Simulation summary

1. Ta$_2$VRh in P4$_2$/mmc, Ti incorporated on the Ta sublattice (Ti$_{\mathrm{Ta}}$), 1 in every 16 substituted: HSE06 mean density of states in a window of roughly ±0.4 eV centred on E$_F$ 0.515 states/eV per atom
2. L12 Mg$_3$In in Pm$\bar{3}$m: PBEsol mean density of states in a window of roughly ±0.4 eV centred on E$_F$ 0.394 states/eV per atom
3. Sr$_3$Ga$_2$GeSi in C2: BEEF-vdW mean density of states in a window of roughly ±0.4 eV centred on E$_F$ 0.310 states/eV per atom
4. Co$_8$AlB$_3$ in P422: r²SCAN mean density of states in a window of roughly ±0.4 eV centred on E$_F$ 0.715 states/eV per atom, spin polarisation near the Fermi level -64.39 %, maximum site-projected spin moment 1.455 μB, energy of mixing ΔE$_{mix}$ (reference states: Co$_2$B and Co$_2$Al, both in space group I4/mcm) 51.51 meV/atom
5. LaY$_2$ScP$_4$ in P2/m: r²SCAN+SOC mean density of states in a window of roughly ±0.4 eV centred on E$_F$ 0.091 states/eV per atom
6. NbPd$_{14}$Ag in P4/mmm, neutral Pd vacancy defect (VPd) (site 3 of 5), simulation box of 32 atoms: vdW-DF mean density of states in a window of roughly ±0.4 eV centred on E$_F$ 1.076 states/eV per atom
7. Ti$_5$Se$_4$ in I4/m, Na incorporated on the Ti sublattice (NaTi) (7-fold site), 6.67% Na doping: r²SCAN mean density of states in a window of roughly ±0.4 eV centred on E$_F$ 0.764 states/eV per atom
8. AgCdGaTeSe$_2$ in Cc: PBEsol mean density of states in a window of roughly ±0.4 eV centred on E$_F$ 0.074 states/eV per atom, energy of mixing ΔE$_{mix}$ (reference states: AgCdGaTe$_3$ and AgCdGaSe$_3$, both in space group Cc) 12.29 meV/atom
9. MgScTiS4 in Imma, Hf substituting for Ti, 1 in 4: r²SCAN mean density of states in a window of roughly ±0.4 eV centred on E$_F$ 0.244 states/eV per atom, spin polarisation near the Fermi level 68.44 %, net magnetic moment of the simulation cell (spin only) 3.96 μB, maximum site-projected spin moment 1.026 μB
10. Ti$_4$Cu$_3$O$_{12}$ in Im$\bar{3}$, W incorporated on the Ti sublattice (WTi), 1 in every 8 substituted: HSE06 mean density of states in a window of roughly ±0.4 eV centred on E$_F$ 0.299 states/eV per atom
11. MgTi5N6 in C2/m, Mo substituting for Ti (site 3 of 3), 1 in 15: HSEsol mean density of states in a window of roughly ±0.4 eV centred on E$_F$ 0.222 states/eV per atom
12. ZrMo$_2$N$_3$ in P6$_3$/mcm, B incorporated on the N sublattice (BN), 5.56% B doping: HISS (remark: doubtful: the cell isn't fully relaxed) mean density of states in a window of roughly ±0.4 eV centred on E$_F$ 0.307 states/eV per atom
13. Ti$_{12}$ZnGa$_3$ in P4/mmm: r²SCAN mean density of states in a window of roughly ±0.4 eV centred on E$_F$ 1.067 states/eV per atom
14. La$_2$Ni$_3$ZnSi$_4$ in C222: PBEsol mean density of states in a window of roughly ±0.4 eV centred on E$_F$ 0.437 states/eV per atom
15. Sr$_2$Zn$_4$GaSn$_3$ in P$\bar{4}$m2: r²SCAN mean density of states in a window of roughly ±0.4 eV centred on E$_F$ 0.245 states/eV per atom
16. Fe$_5$Co$_7$Pt$_2$ in C2/m, neutral Fe-on-Co antisite (FeCo) (next to 6 Co, 7 Fe and 1 Pt), simulation box of 28 atoms: r²SCAN mean density of states in a window of roughly ±0.4 eV centred on E$_F$ 0.599 states/eV per atom, spin polarisation near the Fermi level -56.37 %, net magnetic moment of the simulation cell (spin only) 57.58 μB, maximum site-projected spin moment 3.084 μB
17. PdNi$_5$ in P$\bar{3}$m1, Pt incorporated on the Ni sublattice (PtNi) (site 3 of 3), 5% Pt doping: r²SCAN mean density of states in a window of roughly ±0.4 eV centred on E$_F$ 1.117 states/eV per atom, spin polarisation near the Fermi level -72.86 %, net magnetic moment of the simulation cell (spin only) 15.54 μB, maximum site-projected spin moment 0.834 μB
18. L12 PdCu3 in Pm-3m, Co substituting for Pd, 1 in 8: PBEsol mean density of states in a window of roughly ±0.4 eV centred on E$_F$ 0.488 states/eV per atom, spin polarisation near the Fermi level -24.46 %, maximum site-projected spin moment 1.495 μB
19. MoSi2-type Au2Al in I4/mmm, In substituting for Al, 1 in 9: r²SCAN mean density of states in a window of roughly ±0.4 eV centred on E$_F$ 0.233 states/eV per atom
20. Mg$_{13}$Co in C2/m: r²SCAN mean density of states in a window of roughly ±0.4 eV centred on E$_F$ 0.382 states/eV per atom
21. ScRu$_3$Sn$_2$ in P$\bar{3}$m1, neutral Sc-on-Sn antisite (ScSn) (site 1 of 3), simulation box of 36 atoms: r²SCAN-L mean density of states in a window of roughly ±0.4 eV centred on E$_F$ 0.547 states/eV per atom
22. Ca2Zn3Ga4Sn in C222, Cd substituting for Zn (8-fold site), 1 in 9: r²SCAN mean density of states in a window of roughly ±0.4 eV centred on E$_F$ 0.232 states/eV per atom
23. MgAuCu2 in I4/mmm: r²SCAN+SOC mean density of states in a window of roughly ±0.4 eV centred on E$_F$ 0.288 states/eV per atom
24. RuIrCu$_3$Al$_5$ in Cm: PBEsol mean density of states in a window of roughly ±0.4 eV centred on E$_F$ 0.329 states/eV per atom, energy of mixing ΔE$_{mix}$ (reference states: Ir$_2$Cu$_3$Al$_5$ and Ru$_2$Cu$_3$Al$_5$, both in space group C2/m) 2.643 meV/atom
25. Ba$_2$CaAu in R3m, neutral interstitial O atom (O$_{\mathrm{i}}$), simulation box of 28 atoms: BEEF-vdW mean density of states in a window of roughly ±0.4 eV centred on E$_F$ 1.063 states/eV per atom
26. Ti2TaSi6 in C222, V substituting for Ta, 1 in 4: HSE06 mean density of states in a window of roughly ±0.4 eV centred on E$_F$ 0.248 states/eV per atom
27. Zr6NbMoC8 in C2/m, neutral Nb-on-Zr antisite (site 3 of 3), 48-atom cell: HSE06 mean density of states in a window of roughly ±0.4 eV centred on E$_F$ 0.185 states/eV per atom
28. U$_2$N$_2$Te in I4/mmm, C incorporated on the N sublattice (CN), 1 in every 10 substituted: r²SCAN mean density of states in a window of roughly ±0.4 eV centred on E$_F$ 0.738 states/eV per atom, spin polarisation near the Fermi level 99.35 %, net magnetic moment of the simulation cell (spin only) 19 μB, maximum site-projected spin moment 1.931 μB
29. La$_3$Se$_2$S in P$\bar{3}$m1: r²SCAN+rVV10 mean density of states in a window of roughly ±0.4 eV centred on E$_F$ 0.582 states/eV per atom
30. Zr4RuN2 in Cmcm, F substituting for N, 1 in 8: HSE06 mean density of states in a window of roughly ±0.4 eV centred on E$_F$ 0.361 states/eV per atom
31. Y2SiS in I41/amd, Cl substituting for S, 25% Cl: LAK mean density of states in a window of roughly ±0.4 eV centred on E$_F$ 0.172 states/eV per atom
32. WNi$_7$ in P$\bar{6}$m2, neutral Ni vacancy defect (VNi) (site 3 of 3), simulation box of 24 atoms: PBEsol (remark: doubtful: the average over energy may be far from the value at the Fermi level itself, and can even change the other way) mean density of states in a window of roughly ±0.4 eV centred on E$_F$ 1.301 states/eV per atom